Calculated properties

Crystal & Symmetry & Theory & First-neighbor distance r(Sc–Ir) [Å] & First-neighbor distance r(Ir–In) [Å] \\
\hline
rhombohedral Sc$_{3}$Ir$_{4}$In & R$\bar{3}$m, no. 166 & DFT-r2SCAN & 2.73 & 2.80 \\